Computed values

Formula; Symmetry; System; Functional; Remark; Result
monoclinic Nd11As11Se10; C2/m; -; r2SCAN+rVV10; 4f moments left out; net moment 0.00 μB/atom
trigonal ThNi7; P-3m1; -; r²SCAN; -; bulk modulus 176 GPa
cubic HfRe; Fd-3m; (1 1 0) surface; PBEsol; -; surface energy 2.35 J/m2
orthorhombic Ti4W6O25; Cmmm; -; r2SCAN+U; the magnetic order is undecided; net moment 0.01 μB/atom
trigonal Pb3Zr2TiO9; P3m1; (10-10) surface; r2SCAN+rVV10; from the mean of two faces 0.9 eV apart; "semilocal electron affinity 2.91 eV; semilocal ionisation energy 6.11 eV"
monoclinic Sb5Se5S2; C2/m; (1 0 1) surface; r2SCAN+rVV10; -; work function 4.63 eV
Na2ZrCl6; P42/mnm; -; HSE06; -; calculated band gap 4.61 eV
tetragonal Ra2FeCu3As4; P42/mcm; -; r²SCAN; -; energy of formation -0.59 eV/atom
monoclinic NiCu4Ge; P21/m; -; r²SCAN; -; bulk modulus 167 GPa
orthorhombic Ni3Pt6AuB; Cmcm; -; r²SCAN; -; volume 13.9 Å³/atom
KIr4Al3As; P4/nmm; -; r2SCAN+rVV10; -; bulk modulus 78 GPa
pyrochlore yttrium hafnate; Fd-3m; (2 1 1) surface; r²SCAN; -; surface energy 1.83 J/m2